Computed values

With hybrid DFT (HSE06), we obtain for a (001)-oriented C3Ti2Zr2 surface (space group #12) (10.5 Å thick film) (remark: doubtful: it includes the strain energy of another functional's geometry) a surface energy per unit area of 2.2 J m⁻².
With DFT (r2SCAN), we obtain for As replacing vanadium in Co3V (space group #221) (1 out of 8) an electronic DOS in a window of about ±0.4 eV centered on the Fermi energy of 0.813 states/eV per atom.
Calculations on AlGeO3 (space group #162) with hybrid DFT (HSE06) yield a V/N of 12 A^3/atom.
Calculations on BiMnO4 (space group #141) with DFT (r2SCAN) yield a magnetization M of 0.3 μB per atom.
Calculations on LaPdZn (space group #62) with hybrid DFT (HSE06) yield an electronic DOS in a window of about ±0.4 eV centered on the Fermi energy of 0.510 states/eV per atom.
Calculations on Cd replacing Sn in PtSc6Sn2 (space group #157) (1 out of 12) with r2SCAN+SOC yield an electronic DOS in a window of about ±0.4 eV centered on the Fermi energy of 1.129 states/eV per atom.
With hybrid DFT (HSE06), we obtain for La2MgSi3Zn4 (space group #115) an electronic DOS in a window of about ±0.4 eV centered on the Fermi energy of 0.247 states/eV per atom, a shear modulus (VRH average) of 54.01 GPa, a VRH-averaged elastic modulus E of 131.8 GPa, an elastic stiffness c11 of 143.9 GPa, an elastic stiffness c12 of 39.40 GPa and an elastic stiffness c13 of 51.58 GPa.
With DFT (PBEsol), we obtain for half-Heusler GePdZr (space group #216) an orientationally averaged effective hole mass (harmonic average) of 0.522 m_e, a shear modulus (VRH average) of 59.09 GPa, a VRH-averaged elastic modulus E of 156.0 GPa, an elastic stiffness c11 of 199.8 GPa and an elastic stiffness c12 of 116.7 GPa.
Calculations on Y on a lattice site in gray antimony (Sb) (doped with 3.12% yttrium) with DFT (PBEsol) yield an electronic DOS in a window of about ±0.4 eV centered on the Fermi energy of 0.275 states/eV per atom.
With EAM (force field), we obtain for WMoPt4 (space group P4/mmm) an elastic stiffness c44 of 62.19 GPa, a VRH Poisson's ratio of 0.409, a polycrystalline longitudinal sound velocity of 3.634 km/s, an aggregate shear-wave velocity VS of 1.426 km/s and a Debye temperature from elastic constants of 192.7 K.
Calculations on a neutral Au-on-Y antisite defect in Au2GaMg3Y3 (space group #189) (supercell size: 27 atoms, reference: pure elements) with DFT (PBEsol) yield a ΔEf of 1.2 eV.
Calculations on As3Ba4PPt8 (space group #21) with DFT (r2SCAN) yield an electronic DOS in a window of about ±0.4 eV centered on the Fermi energy of 0.351 states/eV per atom and an excess enthalpy over a mechanical mixture of I41/amd BaPt2P and I41/amd BaPt2As of -3.863 meV atom⁻¹.
With hybrid DFT (HSE06), we obtain for Se replacing Cl (1-fold site) in diaboleite (Cl2CuH4O4Pb2) (1 out of 4) a ΔE_sub of 2.8 eV.
Calculations on Tl substituting for In in Ba3Pd7In2 (space group C2/m) (1 in 6) with DFT (PBEsol) yield a ΔE_sub of 0.6 eV.
With HSEsol, we obtain for F2O6P2Sn (space group #147) a conduction-band effective mass of 0.73 m_e.
With SG4, we obtain for the (110) surface of CaLaZn (space group I4mm) (10.2 Å film) a work function φ of 2.8 eV.
Calculations on the (100) surface of CaRh2Al2 (space group P4/nmm) (4.3 Å film) with TASK yield a calculated band-gap energy of 0.0 eV.
With DFT (r2SCAN), we obtain for Bi replacing S in chalcopyrite AgAlS2 (space group #122) (1 out of 16) a calculated largest eigenvalue gap in the neighborhood of the Fermi level of 0.783 eV and a calculated HOMO-LUMO gap of 0.517 eV. Experimentally, undoped AgAlS2 (chalcopyrite, I-42d) has a band gap of 3.13 eV.
With PET-OMat-S (machine-learned potential), we obtain for TiVRuSi2 (space group Pmc21) a V/N of 14 A^3/atom.
Calculations on CuFePdPt (space group #119) with r2SCAN+rVV10 yield an electronic DOS in a window of about ±0.4 eV centered on the Fermi energy of 0.396 states/eV per atom, a degree of spin polarisation around EF of -39.06 % and a largest on-site spin moment of 3.455 Bohr magnetons.
Calculations on the (0001) surface of Rb2KAs (space group P63/mmc) (10.7 Å film) with hybrid DFT (HSE06) yield a surface energy per unit area of 0.2 J m⁻².
Calculations on MoRh5RuTa (space group #38) with MACE-MPA-0 (machine-learned potential) yield a formation energy per atom of -0.4 eV per atom.
Calculations on W substituting for As in Cu3AsS4 (space group P-43m) (1 in 4) with optPBE-vdW yield an electronic DOS in a window of about ±0.4 eV centered on the Fermi energy of 0.378 states/eV per atom.
With DFT (LDA), we obtain for Co2Cr2Nb3V (space group #107) a calculated band-gap energy of 0.0 eV.
With DFT (PBEsol), we obtain for CsYLuBr7 (space group Amm2) a V/N of 34 A^3/atom.
With DFT (PBEsol), we obtain for a neutral vacant N site (site 3 of 3) in AsIn2N (space group #1) (supercell size: 24 atoms, reference: pure elements) a ΔEf of 0.3 eV.
With DFT (LDA), we obtain for RuTa2W2 (space group #139) an electronic DOS in a window of about ±0.4 eV centered on the Fermi energy of 0.741 states/eV per atom.
With DFT (PBEsol), we obtain for Al3Ti3Zr2 (space group #22) a calculated band-gap energy of 0.0 eV.
With DFT (PBEsol), we obtain for a (001)-oriented Nb2Si6Ti surface (space group #21) (13.1 Å thick film) a work function φ of 4.0 eV.
With DFT (r2SCAN), we obtain for Ge replacing Sb (5-fold site) in Ca2InRh4Sb3 (space group #21) (1 out of 9) a unit cell dimension a of 6.149 angstrom, a lattice parameter b of 6.147 angstrom, a lattice constant c of 10.97 angstrom, a ⟨d⟩ from the doped site to its 5 NNs of 2.480 angstrom and a volume change per atom of -1.328 %.
Calculations on Rh replacing Co in Co2La2Mg (space group #127) (1 out of 12) with optB88-vdW (remark: doubtful: it includes the strain energy of another functional's geometry) yield a ΔE_sub of -0.5 eV.
With DFT (r2SCAN), we obtain for a neutral C vacancy (next to 6 Nb) in Nb5WC2N4 (space group P3m1) (48-atom cell) an electronic DOS in a window of about ±0.4 eV centered on the Fermi energy of 0.247 states/eV per atom.